{"formula": "CdZn3O4", "sg": "R-3m", "case": "+1% biaxial strain in the (0001) plane", "xc": "PBEsol", "median of the energy distribution of optical transitions [eV]": 6.280, "strain energy [meV per atom]": 1.660, "⟨σ∥⟩ (tension positive) [GPa]": 2.684}
{"formula": "Al5InP2As4", "sg": "P3m1", "xc": "HLE17", "median of the energy distribution of optical transitions [eV]": 5.065}
{"formula": "BaGeAs2O8", "sg": "C2/m", "case": "+1.6% biaxial strain in the (001) plane", "xc": "r2SCAN", "median of the energy distribution of optical transitions [eV]": 10.62, "strain energy [meV per atom]": 3.804, "⟨σ∥⟩ (tension positive) [GPa]": 2.976}
{"formula": "orthorhombic ordered ZnSe₀.₁₂₅Te₀.₈₇₅", "sg": "Pmm2", "case": "[100], [001] shear strain component = +3.6%", "xc": "r2SCAN", "median of the energy distribution of optical transitions [eV]": 4.940, "strain energy [meV per atom]": 3.741, "stress in shear [GPa]": 1.212}
{"formula": "AlNbF8", "sg": "Amm2", "xc": "rev-vdW-DF2", "median of the energy distribution of optical transitions [eV]": 10.44}
{"formula": "monoclinic Mg₂Ta₂O₇", "sg": "C2/m", "xc": "TPSS", "median of the energy distribution of optical transitions [eV]": 8.709}
{"formula": "cubic RhBiSe", "sg": "P2₁3", "case": "6 GPa", "xc": "PBEsol", "median of the energy distribution of optical transitions [eV]": 1.937}
{"formula": "hexagonal SrO", "sg": "P6₃/mmc", "case": "+2% (112̄0) biaxial strain, out-of-plane dimension fixed", "xc": "SCAN", "median of the energy distribution of optical transitions [eV]": 8.666}
{"formula": "orthorhombic ordered Ba₀.₂₅Sr₀.₇₅O₂", "sg": "Pmm2", "case": "[001], [100] shear strain component = +1.12%", "xc": "PBEsol", "median of the energy distribution of optical transitions [eV]": 9.351, "strain energy [meV per atom]": 0.243, "stress in shear [GPa]": 0.395}
{"formula": "PoBiBr", "sg": "P3m1", "xc": "MS1", "median of the energy distribution of optical transitions [eV]": 3.060}
{"formula": "Zr2N2Te", "sg": "Immm", "case": "+2% biaxial strain in the (001) plane", "xc": "r2SCAN", "median of the energy distribution of optical transitions [eV]": 4.203, "strain energy [meV per atom]": 11.86, "⟨σ∥⟩ (tension positive) [GPa]": 4.841}
{"formula": "cubic Rb₃CoH₆", "sg": "Fm3̄m", "case": "biaxially strained by -1.2% in the (111) plane", "xc": "HSE06+BSE", "median of the energy distribution of optical transitions [eV]": 7.450}
{"formula": "tetragonal AgH₄WNSe₄", "sg": "I4̄", "case": "in the unit cell of AgH₄WNS₄", "xc": "mBJ", "median of the energy distribution of optical transitions [eV]": 3.882}
{"formula": "SrVSbO6", "sg": "P-1", "case": "P-1 order with 33% unlike pairs", "xc": "HSE06", "median of the energy distribution of optical transitions [eV]": 8.780}
{"formula": "trigonal HfSn₄S₄Se₆", "sg": "P3m1", "case": "biaxially strained by +2% in the (0001) plane", "xc": "rev-vdW-DF2", "median of the energy distribution of optical transitions [eV]": 3.515, "strain energy [meV per atom]": 7.334, "⟨σ∥⟩ (tension positive) [GPa]": 2.330}
{"formula": "CaHfPb2O6", "sg": "F-43m", "xc": "HSE06+BSE", "median of the energy distribution of optical transitions [eV]": 6.506}